Calculated properties

Task: estimate the ωB97X-D3(BJ) result for the gas-phase reaction Hf(MeCp)2(CH3)2 + Si(OH)(CH3)(OSiH3)2 → Hf(OSi(CH3)(OSiH3)2)(MeCp)2(CH3) + CH4 (second reactant: a molecular model of a silanol beside a methyl; surface modeled: a low-k organosilicate).
Answer: entropy of activation at 298 K with respect to the free reactants (singlet channel, 1 bar standard state) -234.9 J/(mol K) and change in zero-point energy on going from the free reactants to the singlet transition state 5.5 kJ mol⁻¹

Q: What does ωB97X-D3(BJ) give for the gas-phase ligand-exchange reaction Ti(CH3)Cl3 + SiH3N(CH3)2 → Ti(N(CH3)2)Cl3 + SiH3CH3?
A: The entropy of activation at 298 K with respect to the free reactants (singlet channel, 1 bar standard state) is -226.1 J/(mol K) and the change in zero-point energy on going from the free reactants to the singlet transition state is 15.9 kJ mol⁻¹.

Q: What does ωB97X-D3(BJ) give for the gas-phase insertion SiH(N(CH3)2)3 + SiCl2 → CH3N(CH3)Si(N(CH3)2)(SiHCl2)N(CH3)CH3?
A: The entropy of activation at 298 K with respect to the free reactants (singlet channel, 1 bar standard state) is -177.5 J/(mol K) and the change in zero-point energy on going from the free reactants to the singlet transition state is 5.9 kJ mol⁻¹.

Task: estimate the ωB97X-D3(BJ) result for the gas-phase ligand exchange CpIr(COD) + CH3OH → Ir(CH3O)(COD) + CpH (cod: 1,5-cyclooctadiene).
Answer: entropy of activation at 298 K with respect to the free reactants (singlet channel, 1 bar standard state) -178.0 J/(mol K) and change in zero-point energy on going from the free reactants to the singlet transition state -6.6 kJ mol⁻¹

Q: What does ωB97X-D3(BJ) give for the gas-phase protolysis HfF4 + HBr → HfBrF3 + HF?
A: The entropy of activation at 298 K with respect to the free reactants (singlet channel, 1 bar standard state) is -130.7 J/(mol K) and the change in zero-point energy on going from the free reactants to the singlet transition state is 0.4 kJ mol⁻¹.

Q: What does ωB97X-D3(BJ) give for the abstraction (EtCp)Rh(CO)2 + CH3 → Rh(cyclo[C(CH2CH2)CHCHCHCH])(CO)2 + CH4 in the gas phase?
A: The ΔS‡(298 K, 1 bar) relative to separated reactants on the doublet surface is -143.6 J/(mol K) and the ZPVE term in the enthalpy barrier for the doublet channel with respect to infinitely separated reactants is -3.2 kJ mol⁻¹.

Q: What does ωB97X-D3(BJ) give for the homogeneous gas reaction in which WH2F4 and SiH4 swap ligands to yield WH3F3 and SiH3F (remark: a structure keeps a stray imaginary mode)?
A: The entropy of activation at 298 K with respect to the free reactants (singlet channel, 1 bar standard state) is -142.4 J/(mol K) and the change in zero-point energy on going from the free reactants to the singlet transition state is 6.6 kJ mol⁻¹.

Task: estimate the ωB97X-D3(BJ) result for the formation of IrH2(CH3)(CO)3 from IrH(CO)3 and CH4 by gas-phase oxidative addition.
Answer: entropy of activation at 298 K with respect to the free reactants (singlet channel, 1 bar standard state) -134.6 J/(mol K) and change in zero-point energy on going from the free reactants to the singlet transition state 0.5 kJ mol⁻¹

Q: What does ωB97X-D3(BJ) give for the gas-phase oxidative addition Rh(MeCp) + CH3OH → RhH(CH3O)(MeCp)?
A: The ΔS‡ for the triplet channel referenced to the isolated reactants (T = 298 K, p = 1 bar) is -153.4 J/(mol K) and the zero-point energy contribution to the activation enthalpy relative to the separated reactants on the triplet pathway is -9.3 kJ mol⁻¹.

Q: What does ωB97X-D3(BJ) give for the gas-phase oxidative addition CoCl2 + CH3OH → CoH(CH3O)Cl2?
A: The ΔS‡(298 K, 1 bar) relative to separated reactants on the doublet surface is -146.4 J/(mol K) and the ZPVE term in the enthalpy barrier for the doublet channel with respect to infinitely separated reactants is -7.3 kJ mol⁻¹.

Task: estimate the ωB97X-D3(BJ) result for the vapor-phase protolysis MoOCl3 + CH3CH(CH3)OH -> MoO(CH3CH(CH3)O)Cl2 + HCl.
Answer: ΔS‡(298 K, 1 bar) relative to separated reactants on the doublet surface -196.0 J/(mol K) and ZPVE term in the enthalpy barrier for the doublet channel with respect to infinitely separated reactants -7.1 kJ mol⁻¹